Simulation summary

* BaCuO₂ (Cmcm): r2SCAN+U+rVV10 crystal density 5.95 g/cm^3, energy above the convex hull of competing phases -16 meV per atom
* O₁₂V₅ (P1̄): r2SCAN+U crystal density 2.89 g/cm^3, energy above the convex hull of competing phases 27 meV per atom
* Hf₃Sc₁₄Zn₃₁ (P3m1): r²SCAN crystal density 6.42 g/cm^3, energy above the convex hull of competing phases 35 meV per atom, energy of cohesion 2.87 eV per atom, DOS at EF 0.66 per eV per atom
* O₆ScSr₃Y (R3̄c): r²SCAN crystal density 5.00 g/cm^3, energy above the convex hull of competing phases 29 meV per atom, energy of cohesion 6.15 eV per atom